Simulation summary

1. Zr3TiVN5 (space group Imm2): r2SCAN (remark: not the ground state) volume 11 Å³/atom
2. Pb4SnTe5 (space group I4/mmm): LDA theoretical VBM–CBM gap 0.5 eV; vs observed: Pb0.8Sn0.2Te (alloy, Fm-3m): band gap = 0.21 eV (300 K, p-type, electrolyte contact, near-surface region, capacitance-voltage extrapolation)
3. Ca2RuIrO6 (space group C2/m): r2SCAN theoretical VBM–CBM gap 0.0 eV
4. CoPt4 (space group I4/mmm), Cu replacing Co, substitution level 1/5: PBEsol+DMFT largest screened d-shell local moment in the paramagnetic phase 1.548 μB, highest instantaneous on-site magnetic moment of the d electrons 1.920 μB
5. zinc hexafluorotitanate (space group P-31c), neutral vacant Zn site, 48 atoms per supercell: PBEsol average outward breathing displacement of the defect's nearest neighbours 0.124 Å, maximum displacement of a host atom from its unrelaxed position 0.131 Å
6. Ti4AlC2S (11-20) surface (space group P-6m2), film 7.8 angstroms in thickness: HSE06 (remark: doubtful: it includes the strain energy of another functional's geometry) surface energy γ 2.5 J m⁻²
7. Mg2PdSn2 (space group I41/amd), (101) surface, 9.1 Å film: r²SCAN+rVV10 D(E) averaged from about 0.2 eV below to about 0.2 eV above EF 0.196 states/eV per atom
8. La4NP2Bi (space group Cmcm): SG4 (remark: doubtful: it includes the strain energy of another functional's geometry) formation energy from the elements -1.3 eV/atom
9. Ir5Ge7 (space group I4mm), neutral vacant Ge site (site 2 of 3), 36 atoms per supercell: r2SCAN D(E) averaged from about 0.4 eV below to about 0.4 eV above EF 0.391 states/eV per atom
10. In6P4AsSb (space group P3m1), Si replacing As, substitution level 1/4: r2SCAN lattice parameter along the a axis 4.247 Å, cell length c 21.16 Å, avg. dopant–NN distance (4 neighbors) 2.537 Å, per-atom volume change ΔV/V0 -0.589 %
11. Nb3WMo8 (001) surface (space group Immm), film 4.7 angstroms in thickness: PBEsol+DMFT theoretical VBM–CBM gap 0.0 eV
12. RuNiCu8Al2 (space group P3m1), neutral Ru-on-Cu antisite (site 8 of 8), 36-atom cell: r2SCAN maximum displacement of a host atom from its unrelaxed position 0.186 Å
13. Ca3TaNb3N8 (space group R-3m), neutral Ta-on-Nb antisite defect, 30 atoms per supercell: SCAN+rVV10 D(E) averaged from about 0.4 eV below to about 0.4 eV above EF 0.239 states/eV per atom
14. Y2PtN2 (space group I4/mmm), O replacing N, substitution level 1/10: PBEsol D(E) averaged from about 0.4 eV below to about 0.4 eV above EF 0.173 states/eV per atom
15. Cr3TeSe8 (space group P-3m1): rev-vdW-DF2 formation energy from the elements -0.3 eV/atom
16. In2Al2PSbAs2 (space group Cmm2): GW (G0W0@r²SCAN) theoretical VBM–CBM gap 1.2 eV